{"formula": "IrBiBa2O6", "sg": "R-3, rhombohedral", "xc": "r²SCAN", "calculated band gap E_g [eV]": 0.12}
{"formula": "PbNiY", "sg": "P6_3mc, hexagonal", "case": "(10-13) surface, spin-paired calculation", "xc": "r²SCAN", "surface energy σ [J m⁻²]": 1.10}
{"formula": "RbLi6TaO6", "sg": "R-3m", "case": "(12-32) surface", "xc": "r²SCAN", "surface energy σ [J m⁻²]": 0.83}
{"formula": "CdHgSbCl", "sg": "Pmma, orthorhombic", "case": "(001) surface", "xc": "r2SCAN+rVV10", "surface energy σ [J m⁻²]": 0.19}
{"formula": "AgMgGaTe3", "sg": "C222", "xc": "HSE06", "calculated minimum vertical gap between the valence and conduction bands [eV]": 1.30}
{"formula": "scandium tantalate (ScTaO4)", "sg": "Pbcn, orthorhombic", "xc": "r²SCAN", "volume [Å³/atom]": 11.5}
{"formula": "monoclinic Ta6S", "case": "(001) surface", "xc": "r²SCAN", "DFT-r2SCAN adsorption energy of atomic hydrogen [eV]": -1.27}
{"formula": "PbTm2Te", "sg": "R-3m, rhombohedral", "xc": "r2SCAN+rVV10", "volume [Å³/atom]": 28.9}